Simulation summary

When La₂NiCuSi₄ (space group Amm2) is calculated with HISS, the electronic DOS in a window of about ±0.4 eV centered on the Fermi energy is 0.221 states/eV per atom.
When the (100) CeCuOS surface (space group P4/nmm) (5.8 Å slab) is calculated with PBEsol, the electronic DOS in a window of about ±0.2 eV centered on the Fermi energy is 1.646 states/eV per atom, the spin polarisation near the Fermi level is 92.29 % and the maximum site-projected spin moment is 0.780 Bohr magnetons.
When Ge substituting for Ga in TiPt2Ga (space group Pmmn) (1 in 8) is calculated with HSE06, the substitutional energy is 0.7 eV.
We ran r2SCAN on a neutral vacancy on the Fe sublattice in Fe₄Co₄Ni₅ (space group I4/m) (26-atom supercell, referenced to the pure elements) and found that its formation energy E_f is 1.9 eV.
We ran TASK on a sheet of HfTeHI (space group R3m) (N = 3 layers) (remark: doubtful) and found that its E_vac − E_F is 1.8 eV.
We ran r2SCAN+rVV10 on YNiSn (space group P-62m) and found that its calculated band gap is 0.0 eV.
When a neutral Li interstitial in NaLa2IrO6 (space group P21/c) (40-atom cell) is calculated with HSE06, the calculated maximum bandgap in the neighbourhood of the Fermi energy is 1.619 eV, the calculated E_LUMO − E_HOMO is 0.574 eV, the net magnetic moment of the simulation cell (spin only) is 7 Bohr magnetons and the maximum site-projected spin moment is 1.040 Bohr magnetons.
We ran PBEsol on the (100) surface of CaAg2GaS4 (space group I-42m) (13.6 Å film) and found that its E_surf is 0.4 J/m².
We ran LDA on the (001) monoclinic NaSbS₂ surface (space group C2/c) (14.2 Å slab) (remark: doubtful: it includes the strain energy of another functional's geometry) and found that its E_surf is 0.3 J/m².
When an Y substitutional on Ba in Ba₄BiSe₂ (space group I4₁/amd) (substitution level 1/16) is calculated with TM (remark: doubtful: it includes the strain energy of another functional's geometry), the substitutional energy is 1.1 eV.
We ran r2SCAN on the (100) Ti₂BN surface (space group Cmcm) (4.7 Å slab) and found that its E_surf is 3.2 J/m².
When a Si substitutional on Au in blue gold (AuIn₂) (substitution level 1/8) is calculated with r2SCAN, the lattice parameter along the a axis is 6.589 Å, the average distance from the impurity site to the 8 nearest atoms is 2.881 Å and the ΔV/V (per-atom volumes) is 0.721 %.